Simulation summary

[PBEsol] ZrYSb (space group P4/nmm): density of electronic states g(E) within roughly 0.2 eV on either side of the Fermi level = 0.921 states/eV per atom, polycrystalline shear modulus in the Voigt-Reuss-Hill approximation = 39.10 GPa, Young's modulus (Voigt–Reuss–Hill average) = 102.5 GPa, C11 = 112.1 GPa, C12 = 86.28 GPa, C13 = 62.16 GPa
[BEEF-vdW] KrCl2 (space group P42/mnm): volume = 49 Å³ per atom
[r2SCAN] Pt2AgZn (space group Pmmm): lattice parameter a = 2.841 angstrom, b = 3.659 angstrom, cell length c = 5.862 angstrom, density ρ = 15.35 g cm⁻³, average distance from each atom to its closest neighbor = 2.715 angstrom
[TPSS] strontium hexafluorogermanate (SrGeF6) (space group Fm-3m) (remark: doubtful: it includes the strain energy of another functional's geometry): formation energy from the elements = -3.1 eV/atom
[PBEsol] AgCaO2 (space group C2/m): volume = 13 Å³ per atom
[r2SCAN] AgPt7 (space group Fm-3m): lowest optical phonon frequency at Γ (imaginary shown as negative) = 86.28 cm^-1
[r2SCAN] thallium hexafluoroarsenate (TlAsF6) (space group R-3), (11-20) plane strained biaxially by +3%, remaining dimensions unchanged: lowest optical phonon frequency at Γ (imaginary shown as negative) = 32.29 cm^-1, mean electronic dielectric constant ε∞ = 2.279, directionally averaged long-wavelength refractive index = 1.510
[rVV10] PdPt2Se6 (space group R-3): volume = 22 Å³ per atom
[PBEsol] Li3H3I2ClBr3 (space group Cm), (001) plane strained biaxially by +1%, remaining dimensions unchanged: lowest optical phonon frequency at Γ (imaginary shown as negative) = 26.64 cm^-1, mean electronic dielectric constant ε∞ = 3.186, directionally averaged long-wavelength refractive index = 1.785
[PET-MAD-S 1.6 (machine-learned potential)] Ru3TiTa (space group Cmcm): formation energy from the elements = -0.5 eV/atom
[PBEsol+D3(BJ)] Li5NBr2 (space group Immm), at 12 GPa: theoretical bandgap = 2.9 eV
[HSE03] AlHf2Si2 (space group Immm), ε_biax = +0.8% in the (010) plane: volume = 17 Å³ per atom